First-principles data

Q: What does r²SCAN+rVV10 give for TlCNO (Ima2)?
A: The net magnetic moment μ is 0.00 μ_B/atom.

Q: What does a learned potential, Reuss's bound at 300 K, on a structure that the potential relaxed and DFT didn't give for CaCd3Ge4P8 (P-4)?
A: The K_R (300 K, MLIP) is 71.1 GPa.

Q: What does DD-r²SCANH give for TiCa2O4 (Pmc21, No. 26)?
A: The DD-r2SCANH minimum direct gap minus fundamental gap is 0.00 eV.

Measurements on GaAgSe2 (I-42d) find a band gap of 1.8 eV (chalcopyrite, 298 K).
Task: estimate the HSE06 hybrid DFT result for chalcopyrite GaAgSe2 (I-42d, No. 122).
Answer: computed direct gap E_g^dir 1.40 eV